DFT results

| Compound | System | Functional | Remark | Result |
|---|---|---|---|---|
| OH-terminated amorphous SiO₂ (4.1 OH nm⁻²) | C atom (in a molecule with no bond to the surface; bonded to 3 H and C; C-C 1.52 Å) of intact adsorbed (2,4-dimethylpentadienyl)(ethylcyclopentadienyl)ruthenium, surface coverage 0.69 nm⁻² | r2SCAN+rVV10 | one small patch, and a learned potential made the glass; the surface is metastable, as it has a lower form | bond length C-H 1.09 Å; height above the adsorbate-free surface's top heavy atom 0.3 Å |
| Ru(0001), with a quarter layer of O in hcp hollows (2×2) | C atom (bonded to H, 2 C and Mg, and to Ru of the surface) of intact adsorbed MgCp2, coverage 0.99 per nm² | r2SCAN+rVV10 | partly dissociated, with a bond stretched by over 18% | bond length C-H 1.10 Å; bond length C-C 1.43 Å; bond length C-Mg 2.37 Å; bond length C-Ru (to the surface) 2.57 Å; height above the adsorbate-free surface's top heavy atom 1.4 Å |
| hydroxylated m-HfO₂(-111) with terminal and bridging OH coverages of 2.3 and 2.3 nm⁻² | C atom (bonded to 3 H and Si; one of 3 alike) of intact adsorbed SiMe3(OMe), surface coverage 0.76 nm⁻² | r2SCAN+rVV10 | at best metastable, as a reacted form is lower | bond length C-H 1.09 Å; bond length C-Si 1.87 Å; height above the adsorbate-free surface's top heavy atom 3.4 Å |